{"compound": "A15 V3Ge", "space_group": "Pm-3n", "system": "Re substituting for Ge, 1 in 8", "method": "TM", "remark": "doubtful: it includes the strain energy of another functional's geometry", "ΔE_sub [eV]": 0.7}
{"compound": "TiTaNb2N4", "space_group": "P4mm", "system": "(110) surface, 6.5 Å film", "method": "PBEsol", "E_surf [J/m^2]": 1.6}